α-quartz SiO₂(0001) with 9.7 geminal silanols per nm², band of the O-H stretch of weakly hydrogen-bonded OH bonded to Si (one mode per cell) at the reacting site after the step O-H* + HfCl4 → O-HfCl3* + HCl, cell area 1.4 nm²; DFT (PBEsol) (remark: the product may have lower forms); average interatomic distance in the bonds that stretch: 0.978 angstrom
NH₂/NH-terminated β-Si₃N₄(0001) (6.0 NH₂ nm⁻², 6.0 NH nm⁻²), band of the Si-N stretch of NH2 bonded to Hf and Si (the higher in wavenumber of 2 such; 3 modes per cell) at the reacting site after the step N-H* + HfBr4 → N-HfBr3* + HBr, cell area 1.5 nm²; DFT (PBEsol) (remark: the product may have lower forms); average interatomic distance in the bonds that stretch: 1.757 angstrom